Calculated properties

We ran r²SCAN on a Zn atom (bonded to 5 O; 3.71 Å from the defect) at an O vacancy holding two H (charge +2; as one H on metal and a hydroxyl; the missing O was bonded to 2 In and 2 Zn; nearest metals Zn at 1.9 Å, In at 2.0 Å, In at 2.3 Å, Zn at 3.0 Å and Zn at 3.5 Å) in amorphous In-Zn oxide (In:Zn = 1:2) (remark: such values missed their lab check; a learned potential made the glass) and found that its quadrupole coupling C_Q of ⁶⁷Zn is 18.9 MHz and its field-gradient asymmetry η is 0.76.